PbCdTe2 (space group R-3m), chlorine on the tellurium site (Cl_Te), substitution level 1/14
functional: DFT (PBEsol)
substitution energy: -0.95 eV

Ba2LaNbO6(010) surface (space group C2/m), 9.2 Å slab
functional: DFT (PBE)
γ_surf: 1.03 J m-2